Calculated properties

Task: estimate the WC result for Cd6S3Se2Te [P4/mmm, tetragonal].
Answer: calculated band-gap energy 0.0 eV